DFT results

[r²SCAN+D3(BJ)] MgBi2F12 (P-1) (remark: doubtful): hole mass (harmonic mean over directions) = 4.466 m_e
[r²SCAN] MgAlSiN3 (P21): hole mass (harmonic mean over directions) = 1.433 m_e
[TPSS] MgAs2O6 (P-31m) (remark: doubtful): hole mass (harmonic mean over directions) = 3.299 m_e
[PBEsol] Ca2Si3GeO10 (P-1) (remark: doubtful): hole mass (harmonic mean over directions) = 2.668 m_e
[r²SCAN] Ga2Al5As2Sb5 (R3m): hole mass (harmonic mean over directions) = 0.168 m_e
[LDA] Na2CdZn3AlGaTe8 (P1): hole mass (harmonic mean over directions) = 0.314 m_e
[LDA+U] K2NaVO8 (I-42m): hole mass (harmonic mean over directions) = 2.790 m_e
[r²SCAN-L] SbAsN6 (R3): hole mass (harmonic mean over directions) = 0.575 m_e
[LDA] Li2PbF6 (P-31m): hole mass (harmonic mean over directions) = 4.945 m_e, shear modulus (Hill average) = 36.63 GPa, Young's modulus (Hill average) = 93.90 GPa, elastic constant C11 = 108.0 GPa, elastic constant C12 = 44.33 GPa
[r²SCAN] KHgInBr6 (P312) (remark: doubtful): hole mass (harmonic mean over directions) = 2.751 m_e
[vdW-DF3-opt1] PdO2 (P-3m1): hole mass (harmonic mean over directions) = 3.160 m_e, shear modulus (Hill average) = 50.36 GPa, Young's modulus (Hill average) = 124.9 GPa, elastic constant C11 = 324.5 GPa, elastic constant C12 = 88.80 GPa
[PBEsol] K2Mg3SnP4 (C222) (remark: doubtful): hole mass (harmonic mean over directions) = 0.662 m_e
[r²SCAN] Al2PAs (I-42d): hole mass (harmonic mean over directions) = 0.318 m_e
[r²SCAN] Rb4GaI5 (I4): hole mass (harmonic mean over directions) = 1.950 m_e
[r²SCAN] In3P2As (C222): hole mass (harmonic mean over directions) = 0.121 m_e, highest zone-centre vibration of the computed cell = 323.6 cm⁻¹
[r²SCAN+D3(BJ)] AlGa3S4F4 (P3m1): hole mass (harmonic mean over directions) = 1.905 m_e, highest zone-centre vibration of the computed cell = 821.1 cm⁻¹, energy of mixing from GaSF and AlSF in the P3m1 structure = 0.561 meV/atom
[r²SCAN] Mg2AlIn3Se8 (R-3m): hole mass (harmonic mean over directions) = 0.608 m_e, highest zone-centre vibration of the computed cell = 290.0 cm⁻¹, energy of mixing from MgAl2Se4 and MgIn2Se4 in the Fd-3m structure = 10.56 meV/atom
[PBEsol] Ca4N2HI (R-3m): hole mass (harmonic mean over directions) = 0.543 m_e, shear modulus (Hill average) = 38.32 GPa, Young's modulus (Hill average) = 93.32 GPa, elastic constant C11 = 131.8 GPa, elastic constant C12 = 36.27 GPa
[PBEsol] MgCd5Se2Te4 (P3m1): hole mass (harmonic mean over directions) = 0.208 m_e, shear modulus (Hill average) = 13.30 GPa, Young's modulus (Hill average) = 36.17 GPa, elastic constant C11 = 61.75 GPa, elastic constant C12 = 35.74 GPa
[LDA] Mg3HgS4 (P-43m) (remark: doubtful): hole mass (harmonic mean over directions) = 0.520 m_e
[MGGAC] CdN6 (C2): hole mass (harmonic mean over directions) = 2.274 m_e
[LDA] Pb6HgS6Se (R3m): hole mass (harmonic mean over directions) = 0.634 m_e
[mBJ] Sn3N4 (R-3m): hole mass (harmonic mean over directions) = 0.277 m_e
[r²SCAN] In2AlGaP2Sb2 (Cm): hole mass (harmonic mean over directions) = 0.151 m_e, highest zone-centre vibration of the computed cell = 363.2 cm⁻¹, energy of mixing from InAlPSb and InGaPSb in the Cm structure = -6.745 meV/atom